First-principles data

Q: What does LAK + Boltzmann transport with a constant relaxation time give for C15 LuAl2 (structure optimized with r2SCAN) (remark: the same calculation in r2SCAN missed its lab check on Hall coefficients for a constant mean free path)?
A: The normal Hall coefficient at 295 K (low field, negative for n-type conduction) is 3.75 ×10⁻¹⁰ m³/C.